{"compound": "cubic Ni₆In₂C", "space_group": "Fm-3m, cubic", "system": "neutral native carbon interstitial, supercell size: 36 atoms, reference: pure elements", "method": "r²SCAN+rVV10", "defect formation energy [eV]": 0.88}
{"compound": "tetragonal Ga₃Al₂N₂P₃", "space_group": "I-4m2, tetragonal", "system": "neutral antisite nitrogen on the phosphorus sublattice (next to 4 Ga), supercell size: 50 atoms, reference: pure elements", "method": "PET-OMat-S (machine-learned potential)", "defect formation energy [eV]": -0.07}
{"compound": "rhombohedral NbWS₄", "space_group": "R3m, rhombohedral", "system": "neutral antisite niobium on the tungsten sublattice (site 1 of 2), supercell size: 36 atoms, reference: pure elements", "method": "HSE06+D3(BJ)", "remark": "doubtful: it includes the strain energy of another functional's geometry", "defect formation energy [eV]": -0.99}
{"compound": "La2NbIr4Ge3", "space_group": "P-4m2", "system": "neutral Ge vacancy (4-fold site), 30-atom cell, from the pure elements", "method": "PET-OMat-S (machine-learned potential)", "defect formation energy [eV]": 2.95}
{"compound": "trigonal Al₆PAs₃Sb₂", "space_group": "P3m1, trigonal", "system": "neutral aluminum vacancy (site 6 of 6), supercell size: 48 atoms, reference: pure elements", "method": "DFT-HSE06", "remark": "doubtful: it includes the strain energy of another functional's geometry", "defect formation energy [eV]": 2.77}
{"compound": "monoclinic Zn₅S₂SeTe₂", "space_group": "Cm, monoclinic", "system": "neutral native selenium interstitial, supercell size: 30 atoms, reference: pure elements", "method": "DFT (LDA)", "remark": "doubtful: it includes the strain energy of another functional's geometry", "defect formation energy [eV]": 1.24}
{"compound": "half-Heusler YPdBi", "space_group": "F-43m", "system": "neutral Bi vacancy, 24-atom cell, from the pure elements", "method": "MACE-MPA-0 (machine-learned potential)", "defect formation energy [eV]": 3.29}
{"compound": "triclinic Sc₂Bi₃SbTe₉", "space_group": "P1, triclinic", "system": "neutral tellurium vacancy (site 4 of 9), supercell size: 30 atoms, reference: pure elements", "method": "PET-MAD-S 1.6+D3(BJ) (machine-learned potential)", "defect formation energy [eV]": 1.69}
{"compound": "monoclinic Al₇P₂As₅", "space_group": "Cm, monoclinic", "system": "neutral aluminum vacancy (site 5 of 7), supercell size: 42 atoms, reference: pure elements", "method": "DFT-HSE06", "remark": "doubtful: it includes the strain energy of another functional's geometry", "defect formation energy [eV]": 5.77}
{"compound": "monoclinic BaGeAs₂O₈", "space_group": "C2/m, monoclinic", "system": "neutral arsenic vacancy, supercell size: 36 atoms, reference: pure elements", "method": "MACE-MPA-0 (machine-learned potential)", "defect formation energy [eV]": 8.42}
{"compound": "Heusler-type Mn₃Si", "system": "neutral silicon vacancy, Mn-rich case, periodic cell with 32 atoms", "method": "DFT-r2SCAN", "remark": "doubtful", "defect formation energy [eV]": 2.11}
{"compound": "orthorhombic HfTa₃C₄", "space_group": "Cmmm, orthorhombic", "system": "neutral tantalum vacancy (site 2 of 2), supercell size: 32 atoms, reference: pure elements", "method": "LAK", "remark": "doubtful: it includes the strain energy of another functional's geometry", "defect formation energy [eV]": 4.44}
{"compound": "monoclinic PtCu₃", "space_group": "C2/m, monoclinic", "system": "neutral copper vacancy (site 2 of 3), Cu-rich case, periodic cell with 32 atoms", "method": "SOGGA", "remark": "doubtful: it includes the strain energy of another functional's geometry", "defect formation energy [eV]": 1.67}
{"compound": "tetragonal BeGaAlTe₄", "space_group": "I-4, tetragonal", "system": "neutral antisite gallium on the aluminum sublattice, supercell size: 35 atoms, reference: pure elements", "method": "r²SCAN-L", "remark": "doubtful: it includes the strain energy of another functional's geometry", "defect formation energy [eV]": 0.38}
{"compound": "orthorhombic In₇P₃As₄", "space_group": "Imm2, orthorhombic", "system": "neutral indium vacancy (site 4 of 4), supercell size: 28 atoms, reference: pure elements", "method": "DFT (LDA)", "remark": "doubtful: it includes the strain energy of another functional's geometry", "defect formation energy [eV]": 3.96}
{"compound": "cubic AgCu₂", "space_group": "Fd-3m, cubic", "system": "neutral silver vacancy, Ag-rich case, periodic cell with 24 atoms", "method": "DFT-HSE06", "remark": "doubtful: it includes the strain energy of another functional's geometry", "defect formation energy [eV]": 1.33}